Computed values

We ran DFT (r2SCAN) on tetragonal Mg-Y-Al compound MgY$_{3}$Al$_{2}$ (space group P4/mmm) and found that its cell length a is 3.651 Å, its c-axis length is 11.11 Å, its calculated density is 3.868 g cm⁻³, its mean NN distance is 3.149 Å and its average nearest-neighbor distance around Mg (CN = 14) is 3.436 Å. We ran DFT (r2SCAN) on Ti4Ag (space group I4/mmm) and found that its ΔE$_{f}$ is 0.01 eV atom⁻¹. When tetragonal Ti-Nb-Al compound TiNbAl$_{2}$ (space group P4/mmm) ((1,1) superlattice) is calculated with BEEF-vdW, the density of states within about 0.4 eV of the Fermi energy is 0.717 states/eV per atom, the G$_{Hill}$ is 66.74 GPa, the Hill-averaged Young's modulus is 171.1 GPa, the stiffness matrix element C11 is 255.3 GPa, the stiffness matrix element C12 is 49.88 GPa and the stiffness matrix element C13 is 93.32 GPa. We ran rVV10 on 1T-PdSe$_{2}$ and found that its density of states within about 0.4 eV of the Fermi energy is 0.434 states/eV per atom, its G$_{Hill}$ is 21.35 GPa, its Hill-averaged Young's modulus is 57.36 GPa, its stiffness matrix element C11 is 124.8 GPa, its stiffness matrix element C12 is 52.61 GPa and its stiffness matrix element C13 is 41.09 GPa.